Calculated properties

According to r2SCAN molecular dynamics, the recoil ejection of Br from the surface of rearranged form of bare monoclinic HfO2(001), then modified (O replaced by 2 Br: 0.9 per nm²) (kick along the outward normal to the Br atom, which has 3 Br-Hf bonds to the surface and lies 0.69 Å below the highest atom, 1.06 nm² cell at 0 K) (remark: not checked against measurements) has an outward kinetic energy left to the Br once it has escaped (estimated after a recoil of 6.328 eV) of 0.29 eV and an outward kinetic energy left to the Br once it has escaped (estimated after a recoil of 8.041 eV) of 2.11 eV.